Calculated properties

Task: estimate the sX-LDA result for the (010) surface of InAlPAs (space group Cm) (6.1 Å film).
Answer: theoretical bandgap 0.89 eV

Task: estimate the hybrid DFT (HSE06) result for the V_Te⁰ defect (site 3 of 4) in Cd₄ZnSeTe₄ (space group Cm) (supercell of 30 atoms).
Answer: theoretical max. energy gap near E_F 1.482 eV and theoretical highest occupied to lowest unoccupied eigenvalue gap 1.482 eV